{"formula": "chalcopyrite BeSiAs2", "sg": "I-42d", "xc": "r2SCAN's bands fitted to HSE06's (with spin-orbit coupling)", "bandgap of the input band structure (HSE06 with SOC) [eV]": 1.46}
{"formula": "B2AsP", "sg": "I-42d", "xc": "r2SCAN's bands fitted to HSE06's (with spin-orbit coupling)", "bandgap of the input band structure (HSE06 with SOC) [eV]": 1.79}
{"formula": "tungsten sulfoselenide", "sg": "Pnma, no. 62", "case": "temperature: 300, bands: hse06, carriers: holes, doping: 19", "xc": "r2SCAN's bands fitted to HSE06's (with spin-orbit coupling)", "bandgap of the input band structure (HSE06 with SOC) [eV]": 1.45}
{"formula": "AgSrTeF", "sg": "P4/nmm, no. 129", "xc": "r2SCAN's bands fitted to HSE06's (with spin-orbit coupling)", "bandgap of the input band structure (HSE06 with SOC) [eV]": 2.06}